r2SCAN gives Cu2AlBS4 (space group Fmm2, no. 42) an average volume per atom of 16.1 Å3/atom. r2SCAN predicts that AgAlS2O8 (space group C2/m, no. 12) has a heat of formation of -1.76 eV/atom. r2SCAN gives CuTaVO6 (space group P-1, no. 2) (ordering with P-1 symmetry, 67% of pairs unlike) (remark: not the ground state) a magnetic moment of 0.11 μB/atom. HSE06 predicts that HfTa2C (space group Cmmm, no. 65) has an electronic density of states near the Fermi level (within about 0.2 eV) of 0.377 states/eV per atom and an avg. Fermi velocity v_F of 5.660 10⁵ m/s. TASK predicts that Xe (space group Im-3m) (remark: doubtful) has a hole conductivity effective mass (directional harmonic mean) of 2.602 m0. r2SCAN+D3(BJ) predicts that C13H16Ru (space group P212121, no. 19) (P = 8 GPa) has a conduction-band effective mass of 3.94 m0. r2SCAN predicts that CaCoRuGe2 (space group I-4m2, no. 119) (+1.6% [001] uniaxial strain) has a unit-cell parameter a of 4.077 Å, a lattice parameter c of 10.37 Å, a mass density of 6.654 g/cm3, an average nearest-neighbour interatomic distance of 2.540 Å, a shortest bond length from Ca to its first coordination sphere of 3.191 Å and a distance from Ca to its farthest first-shell neighbor of 3.298 Å. PBEsol+DMFT predicts that Co2SSe2 (space group R-3m) (on the lattice of Mn2SSe2) has a largest long-lived d-shell local moment in the paramagnetic state of 0.199 μ_B, a largest unscreened (instantaneous) d-shell local moment of 1.383 μ_B and a ratio of the quasiparticle effective mass to the band mass of 1.322. r2SCAN gives Pb6SSe4Te (space group P3m1, no. 156) a calculated band gap of 0.72 eV. rMGGAC gives Co7Pt (space group Fm-3m, no. 225) an electronic density of states near the Fermi level (within about 0.2 eV) of 0.732 states/eV per atom, a spin polarisation near the Fermi level of -63.92 % and a highest spin magnetic moment among all atomic sites of 2.014 μ_B. PBEsol predicts that SrCd2As2 (space group P-3m1, no. 164) (uniaxial strain ∥ [0001]: +1.6%, transverse dimensions constant) (remark: doubtful: the gap is so narrow that the bands may be crossed or inverted) has a calculated band gap of 0.13 eV. CHGNet 0.3.0 (machine-learned potential) predicts that CoNi4Al5 (space group P3m1, no. 156) (P = 2 GPa) has an average volume per atom of 12.7 Å3/atom.